Simulation summary

[r2SCAN+rVV10] KHg2RuCl8 in P-1: absolute value of the nuclear quadrupole coupling constant of mercury = 94.6 MHz, highest Hg NQR frequency = 52.8 MHz
[r2SCAN meta-GGA] Ba5Sr4In4 in I4/m, #87: absolute value of the nuclear quadrupole coupling constant of indium = 110 MHz, highest In NQR frequency = 18.0 MHz